First-principles data

HSE06 hybrid DFT run on intermetallic WCu3 (space group Pmm2, #25), on the lattice of WAl3 finished: calculated band gap = 0.00 eV
DFT-LDA run on intermetallic TiNi5 (space group Cmmm, #65) finished: enthalpy of formation = -0.35 eV per atom
DFT (PBEsol) run on InAlSb2 (indium aluminum antimonide) (space group R3m, #160), on the lattice of InGaSb2 finished: lowest zone-center optical phonon frequency (negative if imaginary) = 28.53 cm⁻¹
PET-OMAD-S (machine-learned potential) run on SrLaKSSe2 (space group Cmcm) finished: volume = 60.2 Å³ per atom
HSE06 hybrid DFT run on La5TiIn2N2 (lanthanum titanium indium nitride) (space group I4/mmm, #139) finished: elastic tensor component C44 = 55.76 GPa, ν_VRH = 0.239, longitudinal sound speed in the polycrystalline material = 4.553 km/s, isotropic aggregate V_S = 2.666 km/s, θ_D from the mean sound velocity = 301.9 K
HSE06 hybrid DFT run on Ti2Sn2Te3SSe4 (space group P1) finished: lattice parameter along the a axis = 6.782 Å, lattice constant b = 6.955 Å, cell parameter along the c axis = 8.789 Å, volumetric mass density = 4.355 g/cm³, mean NN distance = 2.441 Å, minimum first-shell coordination distance d_min of S = 2.262 Å
DFT (PBEsol) run on intermetallic LaCo5Al2 (space group I4/mmm, #139) finished: bulk modulus K = 145 GPa
AM05+U run on Zn6S3Se2Te (space group P31m) finished: m_e* = 0.16 m0
r2SCAN meta-GGA run on Ga (space group R-3m, #166) finished: density of states within about 0.4 eV of the Fermi energy = 0.227 states/eV per atom
SCAN+rVV10 run on intermetallic LaScPt2Ga2 (space group P-3m1, #164) finished: density of states within about 0.2 eV of the Fermi energy = 0.593 states/eV per atom
rigid-ion Morse (force field) run on MgZn5O6 (magnesium zinc oxide) (space group P-3m1, #164), at 3 GPa finished: volume = 9.0 Å³ per atom
DFT (PBEsol) run on Cu2CdSiSTe3 (space group Cm, #8) finished: volume = 24.9 Å³ per atom
r2SCAN meta-GGA run on GdIr2Si2 (gadolinium iridium silicide) (space group I4/mmm, #139), +2% biaxial strain in the (001) plane finished: volume = 17.0 Å³ per atom
PET-OMAD-S (machine-learned potential) run on intermetallic PdPt3Zn4 (space group P4/mmm, #123), on the lattice of PdAu3Zn4 finished: lowest zone-center optical phonon frequency (negative if imaginary) = 49.80 cm⁻¹
r²SCAN+SOC run on TaVGe (tantalum vanadium germanide) (space group Fmmm, #69) finished: density of states within about 0.2 eV of the Fermi energy = 0.730 states/eV per atom
optB88-vdW run on LaPdZnGe2 (lanthanum palladium zinc germanide) (space group I-4m2, #119) finished: volume = 20.2 Å³ per atom